According to r2SCAN+rVV10, a slab model of the antipolar orthorhombic Pbca ZrO2 (001) surface (free-standing, 4 cation layers) (indices in the a, b, c = 10.1, 5.3, 5.1 Å setting, adsorbate-free) (remark: not checked against measurements; it may have no barrier to the lower form; only metastable) has a surface stress σ_s parallel to the 5.26 Å side of the cell (+ tensile, − compressive) of 0.62 N/m, a surface stress in the in-plane direction orthogonal to the 5.26 Å edge of the surface cell (positive values tensile) of 0.83 N/m and a shear surface stress along the 5.26 Å cell edge (absolute value) of 0.00 N/m.